Calculated properties

Crystal & Space group & System & Method & Remark & Migration barrier for diffusion in three dimensions (without zero-point energy) [eV] & Migration barrier for diffusion in three dimensions (with zero-point energy from r2SCAN) [eV] \\
\hline
Ti2N & P42/mnm & He migration by the interstitial mechanism & PBEsol on rescaled r2SCAN geometries & not checked against measurements; in at least one functional the barrier is too small to resolve & 0.67 & 0.72 \\